Simulation summary

| compound | symmetry | case | method | remark | result | experiment |
|---|---|---|---|---|---|---|
| carbon disulfide (CS2) | P4_2/mnm, #136 | - | HISS | - | theoretical minimum direct band gap 4.153 eV | - |
| KAgC2 | P4_2/mmc, #131 | - | HSE12s | - | strong-absorption onset (α = 10 μm⁻¹) 4.159 eV; spectral reflectance at 589 nm 9.495 %; n(589 nm) 1.891; k at 589 nm 0.000; n(193 nm) 1.339; k at 193 nm 0.745 | - |
| Zr2ScFe2Cu | I4mm | - | WC | - | DOS within ~0.4 eV of E_F 0.766 states/eV per atom | - |
| Ni5CuGa4 | P4/mmm, #123 | -2.4% biaxial strain in the (001) plane | PET-OMAD-S (machine-learned potential) | - | strain energy E_s 2.421 meV per atom; average in-plane normal stress (+ tensile, − compressive) -0.982 GPa | - |
| Rb2PbSb2 | Ibam, #72 | - | SevenNet-0+D3(BJ) (machine-learned potential) | - | formation enthalpy -0.2 eV per atom | - |
| NbRuCo4 | F-43m, #216 | +0.75% biaxial strain in the (111) plane | DFT-PBEsol | - | DOS within ~0.2 eV of E_F 1.343 states/eV per atom; degree of spin polarisation around E_F -42.29 %; highest spin moment of any atom 1.390 μ_B; magnetocrystalline anisotropy energy (positive for an easy axis) -0.010 meV per atom; magnetocrystalline anisotropy energy per unit volume (positive values favor an easy axis) -0.130 MJ/m³; local orbital moment on the most magnetic species 0.067 μ_B | - |
| LaCu2BiO2Se2 | P4mm, #99 | - | DFT-PBEsol | doubtful: the gap is so narrow that the bands may be inverted | harmonic average of the effective mass of holes over crystal directions 0.972 m_e | - |
| cotunnite hafnium oxide | Pnma, #62 | -1.5% biaxial strain in the (001) plane | DFT-HSE06 | - | theoretical bandgap energy 4.9 eV | unstrained HfO2 (monoclinic, P21/c): band gap = 5.7 eV |
| KIF6 | R-3m | - | DFT-r2SCAN | - | V/N 18 A^3/atom | - |
| Ba4Sn2SO7 | C2/m, #12 | - | DFT-PBEsol | - | formation enthalpy -2.2 eV per atom | - |
| FeCoB2 | Amm2, #38 | +3% biaxial strain in the (100) plane | DFT (LDA) | - | DOS within ~0.2 eV of E_F 0.682 states/eV per atom; average v_F 2.075 10⁵ m/s; degree of spin polarisation around E_F -27.35 %; highest spin moment of any atom 0.902 μ_B | - |
| PdNiIn2 | P3m1, #156 | - | rSCAN | - | DOS within ~0.2 eV of E_F 0.596 states/eV per atom | - |
| Ti2VMo2 | R-3m | at 4 GPa | DFT-HSE06 | - | theoretical bandgap energy 0.0 eV | - |
| In3Al3S2Te4 | Cm, #8 | on the lattice of In3Ga3S2Te4 | rev-vdW-DF2 | - | CBM effective mass 0.24 m_e | - |
| ZnMn2CrO6 | R3, #146 | +1.5% biaxial strain in the (0001) plane | vdW-DF-cx | - | total magnetic moment per atom 0.4 μB/atom | - |
| Mg2Cu3SbO6 | R-3c, #167 | -1.6% biaxial strain in the (10-10) plane | N12-SX | - | theoretical bandgap energy 2.7 eV | - |
| Au2InSn | Pmmn | started as Pmmn | OFR2 | - | formation enthalpy -0.2 eV per atom | - |
| Hf3VRh4 | I4/mmm, #139 | - | DFT-PBEsol | - | degree of spin polarisation around E_F 36.52 %; modulus of rigidity (Hill average) 58.54 GPa; Hill Young's modulus E_H 159.7 GPa; C11 267.5 GPa; C12 128.1 GPa; C13 178.5 GPa | - |
| Sr3Ru2S7 | I4/mmm, #139 | - | MACE-MPA-0 (machine-learned potential) | - | lowest zone-center optical phonon frequency (negative if imaginary) 28.75 cm⁻¹ | - |
| Ta12FeOs3 | I4/mmm, #139 | - | DFT-r2SCAN | - | DOS within ~0.4 eV of E_F 0.548 states/eV per atom; degree of spin polarisation around E_F 14.51 %; highest spin moment of any atom 1.885 μ_B | - |
| Hf2VSe4Te2 | Cm | - | r2SCAN+D3(BJ) | - | total magnetic moment per atom 0.2 μB/atom | - |
| ScCuNiGe2 | I-4m2, #119 | on the lattice of YCuNiGe2 | PBEsol+SOC | - | DOS within ~0.2 eV of E_F 0.426 states/eV per atom | - |
| CSi5 | C222, #21 | - | DFT-HSE06 | - | theoretical bandgap energy 0.4 eV | - |
| Ca2Ge3O8 | C2/m | - | rigid-ion Morse (force field) | - | lowest zone-center optical phonon frequency (negative if imaginary) 102.2 cm⁻¹ | - |
| Ti2FeIr2PdZn2 | P-4m2, #115 | - | DFT-HSE06 | - | DOS within ~0.2 eV of E_F 0.124 states/eV per atom; modulus of rigidity (Hill average) 102.2 GPa; Hill Young's modulus E_H 264.5 GPa; C11 365.2 GPa; C12 106.9 GPa; C13 171.8 GPa | - |
| Ta3MgN | Cmcm, #63 | - | MACE-MPA-0 (machine-learned potential) | - | lowest zone-center optical phonon frequency (negative if imaginary) 57.95 cm⁻¹ | - |
| silicon diselenide (SiSe2) | P-3m1, #164 | on the lattice of SiS2 | rVV10 | - | theoretical bandgap energy 0.0 eV | unstrained SiSe2 (phase not stated): band gap = 2.4 eV |
| Y4SiO8 | C2/m, #12 | - | SevenNet-l3i5 (machine-learned potential) | - | lowest zone-center optical phonon frequency (negative if imaginary) -414.3 cm⁻¹ | - |
| Hf4AuCdC2 | P-6m2 | - | TM | - | formation enthalpy -0.7 eV per atom | - |
| Ga3AlPSb3 | R3m, #160 | - | MN12-SX | - | theoretical bandgap energy 0.0 eV | - |
| YCoGa5 | P4/mmm | - | PET-OMat-S (machine-learned potential) | - | formation enthalpy -0.5 eV per atom | - |
| MnFeNi6 | P4/mmm, #123 | at 2 GPa | DFT-PBEsol | - | total magnetic moment per atom 1.2 μB/atom | - |